DFT results

Ba2MgGa4Al3 (space group P-4m2), neutral Mg-on-Ba antisite, 30-atom cell, from the pure elements by r2SCAN+SOC (remark: doubtful: it includes the strain energy of another functional's geometry) => E_form 2.66 eV
YSc₄AlN₆ (space group Pmm2, No. 25), neutral missing Y atom, relative to the pure elements, supercell of 48 atoms by r2SCAN => E_form 8.72 eV
HfZrGe2 (space group R-3m), neutral Zr-on-Hf antisite, 28-atom cell, from the pure elements by PBEsol => E_form -0.33 eV
La₈Ir₃RhAu₃ (space group R-3m, No. 166), neutral missing La atom (6-fold site), relative to the pure elements, supercell of 30 atoms by r2SCAN => E_form 3.30 eV
PdZrWSe₆, neutral W on the Se site (site 6 of 6) in a sheet, relative to the pure elements, supercell of 27 atoms by PET-OMAD-S (machine-learned potential) => E_form 4.30 eV
Sn₃Ge₇Si₂ (space group C2, No. 5), neutral Ge on the Si site, relative to the pure elements, supercell of 36 atoms by SevenNet-0 (machine-learned potential) => E_form -0.04 eV
Zn₇S₂Se₅ (space group Cm, No. 8), neutral missing Zn atom (site 6 of 7), relative to the pure elements, supercell of 42 atoms by r2SCAN => E_form 4.34 eV
Sr₄TaTi₃O₁₂ (space group Im-3m, No. 229), neutral missing O atom (next to 2 Ti), relative to the pure elements, supercell of 40 atoms by HSE06 (remark: doubtful: it includes the strain energy of another functional's geometry) => E_form 6.31 eV
Na₄CdAs₂ (space group R-3m, No. 166), neutral missing Na atom (10-fold site), relative to the pure elements, supercell of 28 atoms by PET-OMat-S (machine-learned potential) => E_form 1.54 eV
In₃SeF₇, neutral missing F atom (site 1 of 3) in a sheet, relative to the pure elements, supercell of 33 atoms by N12 (remark: doubtful: it includes the strain energy of another functional's geometry) => E_form 4.49 eV
TaNb2WP4 (space group Pmm2), neutral N interstitial, 32-atom cell, from the pure elements by r2SCAN => E_form 1.65 eV
BaPtAl₆ (space group P4/mmm, No. 123), neutral Al on the Pt site, relative to the pure elements, supercell of 32 atoms by r2SCAN => E_form 3.13 eV
Sn5Ge2Si9 (space group P1), neutral Si-on-Ge antisite (next to 1 Ge, 1 Si and 2 Sn), 32-atom cell, from the pure elements by SG4 (remark: doubtful: it includes the strain energy of another functional's geometry) => E_form 0.07 eV
Ti₂CrCN₂ (space group Immm, No. 71), neutral N interstitial, relative to the pure elements, supercell of 30 atoms by MACE-MPA-0 (machine-learned potential) => E_form 2.83 eV
NbW3S7Te (space group P3m1), neutral Nb interstitial, 36-atom cell, from the pure elements by r2SCAN+SOC (remark: doubtful: it includes the strain energy of another functional's geometry) => E_form 2.87 eV
ordered ZnS₀.₂₅Te₀.₇₅ (space group Amm2, No. 38), neutral Te interstitial, relative to the pure elements, supercell of 32 atoms by AM05 (remark: doubtful: it includes the strain energy of another functional's geometry) => E_form 1.46 eV
perovskite LaZrNO₂, neutral O interstitial, relative to the pure elements, supercell of 40 atoms by SevenNet-0+D3(BJ) (machine-learned potential) => E_form -0.96 eV
BaCuN (space group P-1, No. 2), neutral H interstitial, relative to the pure elements, supercell of 36 atoms by MACE-MPA-0 (machine-learned potential) => E_form -0.26 eV
ordered Ga₀.₂₅Al₀.₇₅P₀.₅As₀.₅ (space group P-4m2, No. 115), neutral missing Al atom (next to 2 As and 2 P), relative to the pure elements, supercell of 32 atoms by PET-OMat-S+D3(BJ) (machine-learned potential) => E_form 4.42 eV
SrIrIn₂Ga₂ (space group Pmma, No. 51), neutral missing Ir atom, relative to the pure elements, supercell of 24 atoms by r2SCAN+SOC (remark: doubtful: it includes the strain energy of another functional's geometry) => E_form 2.05 eV
MgCu₆Al (space group P-6m2, No. 187), neutral C interstitial, relative to the pure elements, supercell of 24 atoms by WC (remark: doubtful: it includes the strain energy of another functional's geometry) => E_form 2.41 eV
Bi₂InSb₃Te₉ (space group P3m1, No. 156), neutral F interstitial, relative to the pure elements, supercell of 45 atoms by SevenNet-0+D3(BJ) (machine-learned potential) => E_form -2.29 eV
In₃Ga₄As₂Sb₅ (space group P1, No. 1), neutral missing Sb atom (site 4 of 5), relative to the pure elements, supercell of 28 atoms by PBEsol => E_form 2.31 eV
Ga₂AlSb₃ (space group Pmm2, No. 25), neutral missing Sb atom (site 1 of 4), relative to the pure elements, supercell of 24 atoms by r2SCAN+D3(BJ) (remark: doubtful: it includes the strain energy of another functional's geometry) => E_form 3.70 eV
Mn₅Al (space group Cmmm, No. 65), neutral missing Mn atom (site 2 of 3), 36-atom host supercell, Mn-rich regime by PET-OMat-S (machine-learned potential) => E_form 1.33 eV
La₅Y₃S₈ (space group R-3m, No. 166), neutral missing La atom (site 1 of 3), relative to the pure elements, supercell of 32 atoms by LDA (remark: doubtful: it includes the strain energy of another functional's geometry) => E_form 2.94 eV
Hf₂ZrVSe₈ (space group P2/m, No. 10), neutral missing Hf atom (site 1 of 2), relative to the pure elements, supercell of 24 atoms by PET-OMat-S (machine-learned potential) (remark: doubtful: it includes the strain energy of another functional's geometry) => E_form 5.75 eV
TaMo₂CN₂ (space group P-6m2, No. 187), neutral missing Mo atom, relative to the pure elements, supercell of 24 atoms by rev-vdW-DF2 (remark: doubtful: it includes the strain energy of another functional's geometry) => E_form 3.59 eV
LaAuGa₂ (space group R-3m, No. 166), neutral La on the Au site, relative to the pure elements, supercell of 32 atoms by r2SCAN => E_form 1.68 eV
Pd₃Au₈ (space group C2/m, No. 12), neutral Au interstitial, 33-atom host supercell, Au-rich regime by PBEsol => E_form 4.32 eV
TiRh4Al3 (space group P4/mmm), neutral Rh vacancy, 32-atom cell, from the pure elements by LDA (remark: doubtful: it includes the strain energy of another functional's geometry) => E_form 1.92 eV
TiWP₂ (space group P-3m1, No. 164), neutral Ti on the W site, relative to the pure elements, supercell of 36 atoms by PBEsol => E_form -1.34 eV